With r²SCAN ΔSCF on r²SCAN+rVV10 geometries, we obtain for a Ge atom (in C10H28GeO2SbSi2; bonded to 2 O and Sb, and to O of the surface) of the adsorbed product of the step O-Ge(OEt)3* + Sb(SiMe3)3 → O-Ge(OEt)2(Sb(SiMe3)2)* + SiMe3(OEt) (earlier: Ge(OEt)4 binds at O-H and loses OEt as EtOH) on OH-terminated α-cristobalite SiO2(101) bearing 4.9 single Si–OH groups per square nanometer (coverage 0.61 per nm²) (remark: not checked against measurements; a 3p hole stands in for the 3d one; the product may have lower forms) an initial-state part of the Ge 3d5/2 shift (relative to Ge bonded to 4 O in gaseous Ge(OEt)4) of 1.02 eV.